Calculated properties

Formula & Symmetry & Case & Method & Remark & Result \\
\hline
Ni3Ga & I4/mmm & - & optB86b-vdW & - & mean Fermi velocity 1.826 10⁵ m/s \\
TaSiC2 & Pmm2 & - & r2SCAN+rVV10 & doubtful & mean Fermi velocity 4.210 10⁵ m/s \\
RuTa & Cmcm & on the lattice of TaCu & r2SCAN+rVV10 & doubtful & mean Fermi velocity 3.643 10⁵ m/s \\
AgCuIn$_2$ & P$\bar{6}$m2 & - & r2SCAN & doubtful & mean Fermi velocity 10.16 10⁵ m/s \\
In2AsP & P4/mmm & +1.5% shear strain between [001] and [110] & r2SCAN & doubtful & mean Fermi velocity 6.340 10⁵ m/s \\
B2 CoGa & - & +3.6% uniaxial strain along [001], other dimensions held & r2SCAN & - & mean Fermi velocity 2.779 10⁵ m/s; energy relative to the unstrained cell 11.43 meV/atom; uniaxial stress, positive in tension 7.842 GPa \\
PtGe (platinum monogermanide) & P6$_3$/mmc & on the lattice of ZrGe & r2SCAN & doubtful & mean Fermi velocity 6.877 10⁵ m/s \\
CaIn$_2$Sb & P4/mmm & - & sX-LDA & doubtful & mean Fermi velocity 7.720 10⁵ m/s \\